Simulation summary

Compound & Space group & System & Method & Remark & Result \\
\hline
Ti$_2$InN (titanium indium nitride) & R3m & - & MVS & - & average DOS within approximately ±0.2 eV of the Fermi level 0.542 states/eV per atom; Fermi-surface average of v$_F$ 2.925 10⁵ m/s \\
In$_2$TeS$_4$ & C2/m & -1.5% biaxial strain in the (001) plane & DFT-LDA & - & average volume per atom 23.9 Å³/atom \\
KSrBiI6 & P312 & - & r²SCAN+SOC & doubtful & effective mass of electrons 1.07 mₑ \\
La$_2$PtCuN (lanthanum platinum copper nitride) & P4/mmm & - & HSE06 hybrid DFT & - & enthalpy of formation -0.90 eV per atom \\
BaPd2Zn & R-3m & - & HSE06 hybrid DFT & without LO-TO splitting & maximum zone-center phonon frequency (no LO-TO splitting) 183 1/cm \\
Li$_2$ZnBr$_4$ (lithium zinc bromide) & P$\bar{4}$2m & - & DFT (PBEsol) & - & bulk modulus B 14 GPa \\
intermetallic MgIr$_2$Ga & P4/mmm & -1.5% biaxial strain in the (100) plane & HSE06 hybrid DFT & - & average volume per atom 13.7 Å³/atom \\
AlBrI2 & P-1 & - & HSE06+D3 & - & average volume per atom 43.1 Å³/atom \\